DFT results

## MgHgSn2P4 (I-4)
DD-RSH-CAM with spin-orbit coupling results
offset of the lowest direct gap above the band gap calculated with DD-RSH-CAM: 0.00 eV

## Si2H2S3 (P-421c)
DD-RSH-CAM results
offset of the lowest direct gap above the band gap calculated with DD-RSH-CAM: 0.00 eV

## SrSiO3 (P-1)
DD-RSH-CAM with spin-orbit coupling results
offset of the lowest direct gap above the band gap calculated with DD-RSH-CAM: 0.00 eV

## NaOCN (Cm)
DD-RSH-CAM results
offset of the lowest direct gap above the band gap calculated with DD-RSH-CAM: 0.19 eV

## thortveitite-type Sc2Ge2O7
DD-RSH-CAM with spin-orbit coupling results
offset of the lowest direct gap above the band gap calculated with DD-RSH-CAM: 0.02 eV

## Ca3Al3N5 (P-1)
DD-RSH-CAM results
offset of the lowest direct gap above the band gap calculated with DD-RSH-CAM: 0.16 eV

## Rb2HgSnTe4 (I-42m)
DD-RSH-CAM with spin-orbit coupling results
offset of the lowest direct gap above the band gap calculated with DD-RSH-CAM: 0.49 eV

## Mg2ZnAs2 (P3m1)
DD-RSH-CAM with spin-orbit coupling results
offset of the lowest direct gap above the band gap calculated with DD-RSH-CAM: 0.38 eV

## SrIn2P2 (P63/mmc)
DD-RSH-CAM with spin-orbit coupling results
offset of the lowest direct gap above the band gap calculated with DD-RSH-CAM: 0.00 eV

## K2NaInSb2 (Cmce)
DD-RSH-CAM with spin-orbit coupling results
offset of the lowest direct gap above the band gap calculated with DD-RSH-CAM: 0.00 eV

## SrAl2O4 (C2)
DD-RSH-CAM with spin-orbit coupling results
offset of the lowest direct gap above the band gap calculated with DD-RSH-CAM: 0.15 eV

## H2S5 (C2/c)
DD-RSH-CAM results
offset of the lowest direct gap above the band gap calculated with DD-RSH-CAM: 0.09 eV

## monoclinic InVO4 (C2/m)
DD-RSH-CAM with spin-orbit coupling results
offset of the lowest direct gap above the band gap calculated with DD-RSH-CAM: 0.10 eV

## K4CdAs2 (R-3m)
DD-RSH-CAM with spin-orbit coupling results
offset of the lowest direct gap above the band gap calculated with DD-RSH-CAM: 0.02 eV

## Be2Ge2As3P (C2)
DD-RSH-CAM with spin-orbit coupling results
offset of the lowest direct gap above the band gap calculated with DD-RSH-CAM: 0.34 eV

## CdAlSbTe (R3m)
DD-RSH-CAM with spin-orbit coupling results
offset of the lowest direct gap above the band gap calculated with DD-RSH-CAM: 0.00 eV

## CdP2 (Pna21)
DD-RSH-CAM with spin-orbit coupling results
offset of the lowest direct gap above the band gap calculated with DD-RSH-CAM: 0.34 eV

## GaAl2N3 (Cmc21)
DD-RSH-CAM with spin-orbit coupling results
offset of the lowest direct gap above the band gap calculated with DD-RSH-CAM: 0.00 eV